At the DFT (PBE) level, BaPd₂(101̄2) surface (P6/mmm) shows a surface energy of 0.79 J/m².
According to r²SCAN+rVV10, BaK₂Te₂(0001) surface (P3̄m1) has a surface energy of 0.19 J/m².
At the r2SCAN meta-GGA level, copper diselenide(010) surface (Pnnm) shows a surface energy of 0.24 J/m².
At the r2SCAN meta-GGA level, AuBaGa₃(001) surface (I4mm) shows a surface energy of 0.91 J/m².
At the r²SCAN+rVV10 level, the (0001) surface of PaC (P63/mmc) shows a surface energy of 1.14 J/m².
At the r²SCAN+rVV10 level, the (001) surface of HfSiS4 (C2/m) shows a surface energy of 0.13 J/m².
At the r²SCAN+rVV10 level, KPt₄Rb(111) surface (F4̄3m) (another cut) shows a surface energy of 1.05 J/m².
According to r²SCAN+rVV10, half-Heusler MgPtSb(331) surface has a surface energy of 1.18 J/m².